At the PBEsol+DMFT at 600 K level, Fe$_2$Na$_3$SbO$_6$ (C2/m) shows a proportion of states on the magnetic ions at that gap's poorer edge of 1 %.
According to PBEsol+DMFT at 600 K, Cs2LiMoCl6 (R-3) (double counting: following, kelvin: 600) has a proportion of states on the magnetic ions at that gap's poorer edge of 0.0 %.